compound; case; functional; remark; result
MoOF4(ads) → MoOF3(ads) + F(ads) on Mo(110) at a Si precoverage of 10.7 nm⁻²; simulation cell of 1.12 nm² in the surface plane; optB88-vdW//rev-vdW-DF2; the same calculation in rev-vdW-DF2 missed its lab check on clean surfaces' barriers; "activation barrier relative to the adsorbed reactant 0.08 eV; transition-state level on the energy profile, with the gas-phase reactant as zero -0.89 eV"
the reaction CH3CCHCCH2* → CH2CCHCCH2* + H* on Al-terminated RuAl(100) precovered with 7.4 Al per nm²; 1.07 nm² cell; r2SCAN+rVV10//rev-vdW-DF2; the same calculation in rev-vdW-DF2 missed its lab check on clean surfaces' barriers; "activation barrier relative to the adsorbed reactant 1.16 eV; reverse barrier height, E_b,rev, from products at infinite separation on the surface 1.43 eV; TS energy shift, covered minus clean surface, gas-referenced -0.93 eV"
SiH2I2* → SiHI2* + H* on F-precovered, Si-terminated NbSi2(10-12) (16.3 F/nm²); simulation cell of 1.53 nm² in the surface plane; rev-vdW-DF2; "this method missed its lab check on clean surfaces' barriers; the surface itself rearranges; it may split as it lands; the layer has a lower arrangement that the search missed; the layer rearranges into a higher form than its reference, and a lower one may exist; may include a further rebuilding of the surface; only an estimate, as no saddle converged"; activation barrier relative to the adsorbed reactant 2.13 eV
the reaction Ru(cod)(CO)3* → Ru(cod)(CO)2* + CO* on Ru(0001) precovered with 7.5 CO per nm²; 1.59 nm² cell, cod: 1,5-cyclooctadiene; RPBE//rev-vdW-DF2; "a ligand is bound by another atom than usual; the reactant is unbound in this method, so this means little; the top lies below the separated reactants or products"; activation barrier relative to the adsorbed reactant -0.17 eV
CH3CH(CH3)NH* → CH3CH(CH3)N* + H* on the Al-terminated NiAl(100) surface; -; RPBE//rev-vdW-DF2; -; activation barrier relative to the adsorbed reactant 1.27 eV
reaction Al(N(CH3)2)2Br* → Al(N(CH3)2)2* + Br* on Al-terminated D023-ZrAl3(110); -; r2SCAN+rVV10//rev-vdW-DF2; the same calculation in rev-vdW-DF2 missed its lab check; "activation barrier relative to the adsorbed reactant 0.24 eV; transition-state level on the energy profile, with the gas-phase reactant as zero -2.97 eV"
CFO(ads) → CF(ads) + O(ads) on the Rh(100) surface; -; RPBE//rev-vdW-DF2; -; activation barrier relative to the adsorbed reactant 1.09 eV
the reaction Ir(EtCp)(chd)* → Ir(cyclo[C(CHCH3)CHCHCHCH])(chd)* + H* on Ir(211) precovered with 5.5 H per nm²; 1.82 nm² cell, chd: 1,3-cyclohexadiene; rev-vdW-DF2; "this method missed its lab check on clean surfaces' barriers; an adsorbate's ring lies on the surface, and has nearly left its metal"; activation barrier relative to the adsorbed reactant 0.74 eV
breakdown of SiCl3CH3 already adsorbed on Co/Si-terminated CoSi2(110) into CH3* and SiCl3*; -; rev-vdW-DF2; "this method missed its lab check; a lower path, on which other bonds change too, may exist"; "activation barrier relative to the adsorbed reactant 1.63 eV; transition-state level on the energy profile, with the gas-phase reactant as zero 1.15 eV"
the reaction Ti(N(CH3)2)3(Cp)* → Ti(cyclo[CCHCHCHCH])(N(CH3)2)3* + H* on Si-terminated C54-TiSi2(111) precovered with 13.2 H per nm²; 1.82 nm² cell; RPBE//rev-vdW-DF2; "the surface itself rearranges; the layer rearranges into a lower form than its reference; the layer has a lower arrangement that the search missed; counts from the reactant's rearranged layer; the top may be too high, as its layer is in a higher form than the reactant's; the search may have missed a lower arrangement of the layer; may include a further rebuilding of the surface; the reactant is unbound in this method, so this means little"; activation barrier relative to the adsorbed reactant 2.50 eV
SiH2Br* → SiHBr* + H* on the Si-terminated Mo5Si3(110) surface; -; r2SCAN+rVV10//rev-vdW-DF2; the same calculation in rev-vdW-DF2 missed its lab check; activation barrier relative to the adsorbed reactant 0.80 eV
the reaction HfH(cyclo[CCHCHCHCH])(Cp)* → Hf(cyclo[CCHCHCHCH])(Cp)* + H* on Hf/N-terminated HfN(100); -; rev-vdW-DF2; this method missed its lab check; activation barrier relative to the adsorbed reactant 1.23 eV
reaction Si3H8* → SiH3SiH2* + SiH3* on Si-terminated tetragonal MoSi2(112) precovered with 3.6 (Cp) per nm²; simulation cell of 1.65 nm² in the surface plane; RPBE//rev-vdW-DF2; "the barrier may be too high, as the path starts above the reactants' lowest state; the layer rearranges into a higher form than its reference, and a lower one may exist; the search may have missed a lower arrangement of the layer; the reactant is unbound in this method, so this means little"; activation barrier relative to the adsorbed reactant 2.56 eV
reaction (Cp)* → cyclo[CCHCHCHCH]* + H* on Si-terminated HfSi(210) (axes b < c < a); -; RPBE//rev-vdW-DF2; -; activation barrier relative to the adsorbed reactant 1.67 eV
reaction Cu(CH3CH(CH2)CH3)* → Cu(CH3C(CH2)CH3)* + H* on Al/Cu-terminated η2-CuAl(001) (axes b < c < a); -; optB88-vdW//rev-vdW-DF2; "the same calculation in rev-vdW-DF2 missed its lab check; the barrier may be too low, as DFT didn't follow the whole path"; activation barrier relative to the adsorbed reactant 0.86 eV
reaction Ti(NH3)CpCl* → Ti(HCl)(NH2)(Cp)* on N/Ti-terminated TiN(100); -; r2SCAN+rVV10//rev-vdW-DF2; "the same calculation in rev-vdW-DF2 missed its lab check; the path's real top is probably higher; probably too high; only an estimate, as no saddle converged; the top lies below the separated reactants or products"; activation barrier relative to the adsorbed reactant 2.03 eV
reaction Pt(CH3)3(Cp)* → Pt(CH2)(CH3)2(Cp)* + H* on Si-terminated PtSi(011) (axes b < a < c) precovered with 5.7 I per nm²; simulation cell of 1.58 nm² in the surface plane; RPBE//rev-vdW-DF2; "the surface itself rearranges; the reactant is unbound in this method, so this means little"; activation barrier relative to the adsorbed reactant 3.17 eV
reaction Si2H6* → 2 SiH3* on Co/Si-terminated CoSi(100) precovered with 2.6 acac per nm²; 1.56 nm² cell, acac: acetylacetonate; r2SCAN+rVV10//rev-vdW-DF2; "the same calculation in rev-vdW-DF2 missed its lab check on clean surfaces' barriers; the surface itself rearranges; the layer rearranges into a higher form than its reference, and a lower one may exist; it may split as it lands; the barrier may be too high, as the path starts above the reactants' lowest state; the slab's lower magnetic state isn't used"; activation barrier relative to the adsorbed reactant 1.24 eV